optB88-vdW//r²SCAN+rVV10 run on bare Ru(0001), reaction Hf(NO3)4 → Hf(NO3)4* (between the inhibitors) at a full inhibitor layer of (dimethylamino)trimethylsilane (bound by SiMe3(NMe2) → SiC5H14N* + ½ H2; 1.9 per nm²), 1.57 nm² cell (remark: not checked against measurements; other bonds change too; the inhibitors move aside, over an unknown barrier) finished: reaction energy from the separated reactants to the adsorbed products = -4.95 eV